crystal	case	functional	remark	core-level Al 2p3/2 binding-energy shift (relative to the substrate's own line) [eV]
bare α-Al2O3(0001)	surface Al atom (bonded to H and 3 O; 0.6 Å above the adsorbate-free surface's top heavy atom) beside reacted SiH3(NEt2) (split into C4H12NSi (on Al and O) and H (on Al)), coverage 0.73 per nm²	HSE06 ΔSCF on r2SCAN+rVV10 geometries	its lab check passed, but had no case like this; other products may be lower	-0.46